Calculated properties

* MoOI adsorbed on the Mo (110) facet: detailed balance with unit sticking on RPBE//rev-vdW-DF2 (remark: the same calculation in rev-vdW-DF2 missed its lab check on binding energies) log10 of the desorption rate constant in s⁻¹ (200 °C) -32.6, log10 of the desorption rate constant in s⁻¹ (300 °C) -23.6, log10 of the desorption rate constant in s⁻¹ (400 °C) -17.4